Calculated properties

Compound  Symmetry  Case  Functional  Remark  Result
AlCl2 adsorbed on Rh(100)  -  -  r²SCAN+rVV10//rev-vdW-DF2  the same calculation in rev-vdW-DF2 missed its lab check; some starts fell apart, so it may be short-lived  formation energy (against Al(s), HCl(g) and H2(g)) -4.66 eV
wurtzite GaN  P63mc  S on N's site next to a vacancy of Ga, net spin 3 μB at charge +1 and 2 μB at charge 0, in a metastable form at charge 0  DD-r²SCAN  the spin is unsure; such values missed their lab check  relaxation energy (charge +1, from the geometry of charge 0) 0.63 eV; Huang Rhys factor (charge +1, from the geometry of charge 0) 15; effective phonon energy (charge +1, along the +1/0 configuration coordinate) 36 meV; relaxation energy (charge 0, from the geometry of charge +1) 0.64 eV; Huang Rhys factor (charge 0, from the geometry of charge +1) 15; effective phonon energy (charge 0, along the +1/0 configuration coordinate) 38 meV
Ta(110) whose terrace holds 7.3 F atoms per nm²  -  etch step *TaOF2 + *F → TaOF3(g) (the Ta is an adatom, and takes F from the terrace), 1.23 nm² cell  r²SCAN+rVV10  not checked against measurements; the saddle may be that of another motion  activation barrier 0.65 eV; reverse barrier (from the adsorbed products) 0.14 eV; overall barrier (largest rise from any state to a later one, desorption included) 3.45 eV
amorphous indium gallium zinc oxide with an atomic ratio of In:Ga:Zn = 2:3:1  -  O atom (bonded to 1 In and 2 Ga; 2.78 Å from the defect) at an O vacancy (charge 0; the missing O was bonded to 1 In, 2 Ga and 1 Zn; nearest metals In at 1.6 Å, Ga at 1.7 Å, Ga at 2.3 Å, Zn at 2.8 Å and Ga at 3.4 Å)  LAK on r²SCAN geometries  such values missed their lab check; a learned potential made the glass  quadrupole coupling C_Q of ¹⁷O 3.45 MHz
amorphous Ga-Zn mixed oxide with a molar Ga-to-Zn ratio of 2:1  -  Zn atom (bonded to 4 O; 3.40 Å from the defect) at interstitial H (charge -1; as H on metal; nearest metals Ga at 1.6 Å, Ga at 2.0 Å, Ga at 2.5 Å, Ga at 3.1 Å and Zn at 3.4 Å)  LAK on r²SCAN geometries  such values missed their lab check; a learned potential made the glass; usually not the lowest form at this charge; the sign means little, as η is near 1  quadrupole coupling C_Q of ⁶⁷Zn -22.0 MHz
cubic yttrium(III) oxide  -  Sb-on-Y substitution, on the Y site with 6 O neighbours at a mean 2.28 Å, net spin 0 μB at charge 0 and 1 μB at charge -1, in a metastable form at charge 0  DD-r²SCAN  one charge is never the lowest (negative U); one vibration describes it poorly; the host also self-traps holes; such values missed their lab check  emission width at 0 K (hole capture at charge -1) 0.46 eV
homogeneous gas-phase protolytic reaction between Mo(OH)₃F₃ and H₂O producing Mo(OH)₄F₂ and HF  -  -  r²SCAN-D4//ωB97X-D3(BJ)  the same calculation in ωB97M-V missed its lab check on activation energies  activation enthalpy at 298 K (from separated reactants, singlet path) 33.0 kJ/mol
molybdenite (molybdenum(IV) sulfide)  P6₃/mmc  complex formed by a Mo vacancy and the H interstitial, 2H polytype, at the measured lattice, charge -3, Cs symmetry  HSE06  the structure may be metastable in r2SCAN  bond length H-S (at the defect) 1.351 Å
cubic RhAl (rhodium aluminide)  Pm3̄m  in tension along [110], other stresses relaxed  r2SCAN  this method missed its lab check; in r2SCAN an instability sets in before the peak  ideal tensile strength (first peak of the true stress) 34.1 GPa; ratio of the ideal strength to the Young's modulus 0.112
amorphous In-Ga-Zn oxide (In:Ga:Zn = 4:1:1)  -  In atom (with a share of the trapped electrons; neighbours O at 2.11, 2.16, 2.36, 2.38 and 2.50 Å; nearest metal In at 2.90 Å; 2.1 Å from the defect) at an O vacancy (charge 0; the missing O was bonded to 3 In; nearest metals In at 1.7 Å, In at 2.1 Å, In at 2.5 Å, In at 3.1 Å and In at 3.1 Å)  r²SCAN ΔSCF  not checked against measurements; a learned potential made the glass; it may ionize in a larger cell  core-level In 3d binding-energy shift (relative to its element's mean in the defect-free film) -0.23 eV
cubic CoAl (cobalt monoaluminide)  Pm3̄m  in shear on (112) along [-1-11], other stresses relaxed  r2SCAN  -  strain normal to the plane (at 21% shear strain) 4.0 %; strain normal to the plane (at 24.5% shear strain) 4.7 %; strain normal to the plane (at 28% shear strain) 5.3 %; strain normal to the plane (at 31.5% shear strain) 5.7 %; strain normal to the plane (at 35% shear strain) 5.8 %
a-SiO₂ surface at a coverage of 4.1 OH/nm²  -  band of the bend of OH bonded to Si (mixed with the Si-O stretch of OH bonded to Si; the lower in wavenumber of 2 such; one mode per cell) at the reacting site after the step O-H* + SiMe3(NMe2) → O-SiMe2(NMe2)* + CH4, 1.5 nm² cell  PBEsol  not checked against measurements; one small patch, and a learned potential made the glass; the product may have lower forms  infrared intensity (per cell, field normal to the surface) 14 km/mol
α-aluminium oxide  -  complex formed by a Hf-on-Al substitution and a Zr-on-Al substitution, in its lowest form at each charge  r2SCAN  not checked against measurements  relaxation volume (charge 0) 22.6 Å³; slope of the formation energy with tensile biaxial strain in the (001) plane (charge 0) -714 meV/%; slope of the formation energy with tensile strain under uniaxial stress along [100] (charge 0) -252 meV/%
Si₃₀C₁₀O₅₅H₃₀ supercell representing OSG (SiCOH) with 1 terminal methyl per 3 Si  -  reaction Si-O + CH3OH → Si-OCH3 + H-O of one molecule with one Si-O bond, at one 1.6 Å bond picked as typical, with the attacked Si bonded to 4 O, and the leaving O to 2 Si at an angle of 147° to the bond  PBE0-D3(BJ) on r²SCAN+rVV10 geometries  the same calculation in r2SCAN+rVV10 missed its lab check on reaction energies; the glass is a bond-switching model  reaction energy (from the free gas and the empty glass, negative if favourable) 0.30 eV
BP  F-43m  in tension along [110], other stresses relaxed  r2SCAN  on a k-mesh that may miss the band edges  calculated band gap (at 0% tensile strain) 1.41 eV; calculated band gap (at 1% tensile strain) 1.30 eV; calculated band gap (at 2.5% tensile strain) 1.12 eV; calculated band gap (at 5% tensile strain) 0.75 eV; calculated band gap (at 7.5% tensile strain) 0.39 eV; calculated band gap (at 10% tensile strain) 0.08 eV
4H-carborundum  -  complex formed by a Ti-on-Si substitution and the H interstitial, 4H polytype, charge -1, on the Si site with 4 C at 1.88 to 1.89 Å, atom: C with 3 Si at 1.84 to 1.86 Å and 1 Ti at 2.02 Å, 2.0 Å from the defect  PBEsol ΔSCF on r²SCAN geometries  such values missed their lab check  core-level C 1s binding-energy shift (relative to the same site in the perfect crystal) -0.99 eV; core-level C 1s binding-energy shift (relative to the mean over C's sites in the perfect crystal) -1.01 eV
cubic ZnTe (zinc telluride)  F4̄3m  complex formed by an Al-on-Zn substitution and a P-on-Te substitution, charge 0, C3v symmetry, local vibrational mode: the 3rd highest of 6 found about its light atoms, 2-fold degenerate  PBEsol at r²SCAN's lattice  the defect has a further local mode, which wasn't calculated; further local modes may be missing  harmonic wavenumber (64-site cell, one k-point) 264 cm-1
otherwise clean Ge(001)-2×1  -  reaction PH* → P* + H* (decomposition of an adsorbed fragment; the group's H moves to a surface Ge atom that is bonded to its site) bridging neighbouring atoms of two dimers in one row (Ge and Ge), 2.56 nm² cell  rev-vdW-DF2//r²SCAN+rVV10  not checked against measurements; the surface rearranged as it relaxed  reaction energy (to the product, at the best site found) -0.09 eV
gaseous SiCl3(OPh)  -  name: trichloro(phenoxy)silane  binary-encounter-Bethe (BEB) theory on G0W0 levels//ωB97X-D3(BJ)  not checked against measurements  total electron-impact ionization cross section at 10 eV 0.180 Å²; total electron-impact ionization cross section at 12 eV 0.828 Å²; total electron-impact ionization cross section at 15 eV 3.55 Å²; total electron-impact ionization cross section at 20 eV 9.61 Å²; total electron-impact ionization cross section at 30 eV 18.4 Å²; total electron-impact ionization cross section at 50 eV 25.7 Å²
(110) surface of tungsten, initially bare, with 10.6 oxygen atoms added per square nanometer  -  recoil ejection of O from the surface, kick along the outward normal to the O atom, which has 3 O-W bonds to the surface and is outermost, 0.85 nm² cell at 0 K, one trajectory after a recoil of 7.486 eV  r²SCAN molecular dynamics  -  force pulling the O back (at 5.9 fs) 5.51 eV/Å; force pulling the O back (at 13.4 fs) 5.25 eV/Å; force pulling the O back (at 24.58 fs) 1.74 eV/Å; force pulling the O back (at 37.37 fs) 0.81 eV/Å; force pulling the O back (at 58.37 fs) 0.34 eV/Å
zinc-blende GaP  F-43m  Te on P's site next to interstitial H, charge +1, spin 1/2, about Cs symmetry, nucleus: P with 4 Ga at 2.36 Å, 2.36 Å from the atom with the most spin  HSE06  this charge is never the stable one; the isotropic part lacks core polarization  principal ³¹P hyperfine value (smallest in size) 56.6 MHz; principal ³¹P hyperfine value (middle in size) 58.4 MHz; principal ³¹P hyperfine value (largest in size) 91.6 MHz
amorphous Ga-Zn oxide (Ga:Zn = 5:1)  -  O atom (bonded to 3 Ga; 3.70 Å from the defect) at interstitial H (charge -1; as a hydroxyl; nearest metals Ga at 2.4 Å, Zn at 2.5 Å, Zn at 2.5 Å, Ga at 2.6 Å and Ga at 2.7 Å)  r2SCAN  not checked against measurements; a learned potential made the glass; metals trap two of the electrons; includes a lasting rearrangement of the glass; without the cell's charged background, about 0.2 eV higher per unit of positive charge; with the core hole its sign may differ  initial-state O 1s binding-energy shift (relative to its element's mean in the defect-free film) -0.09 eV; initial-state O 1s binding-energy shift (relative to the same atom without the defect) -0.10 eV
H_i near the a-HfO₂/a-SiO₂ interface  -  0.1 Å into the amorphous HfO2 from interface 1, bonded to 1 O at charge +1, bonded to 1 Si at charge -1, Fermi level at the VBM of amorphous HfO2, against H2 molecules  HSE06  one site in one model; not checked against measurements  formation energy (charge +1) -2.78 eV
amorphous In-Zn mixed oxide with a molar In-to-Zn ratio of 1:1  -  O atom (neighbours Zn at 2.03 Å (which has 4 O), Zn at 2.03 Å (4 O), In at 2.12 Å (5 O), In at 2.21 Å (5 O)), defect-free, quenched sample 7, 1 eV broadening, energy scale calibrated to ZnO's measured peak  LAK with a full core hole on r²SCAN geometries  not checked against measurements; a learned potential made the glass  peak cross-section of the O K-edge absorption (1st of 4 peaks) 0.72 Mb; peak cross-section of the O K-edge absorption (2nd of 4 peaks) 0.82 Mb; peak cross-section of the O K-edge absorption (3rd of 4 peaks) 0.80 Mb; peak cross-section of the O K-edge absorption (4th of 4 peaks) 0.38 Mb